{"compound": "K4AgAuBiSb", "space_group": "Cm", "method": "PET-OMat-S+D3(BJ) (machine-learned potential)", "energy relative to the composition-weighted average of K4AgAuSb2 and K4AgAuBi2 in their C2/m forms [meV/atom]": 1.246}